With DFT-PBEsol, we obtain for the (201) facet of VTi₃N₃ (space group Cm, #8) a surface energy of 2.14 J/m². With an independent-particle absorption spectrum (r2SCAN, shifted to HSE06's gap), we obtain for rutile TiO2 (space group P42/mnm) a calculated height of the onset of absorption above the band gap of 0.49 eV, a birefringence at 589 nm of 0.211 and a refractive index at 589 nm of 2.56. In experiments on it, the size of the birefringence is 0.28 (rutile, single crystal, synthetic) and the refractive index is 2.616 (rutile, at 589 nm, lower of two principal indices).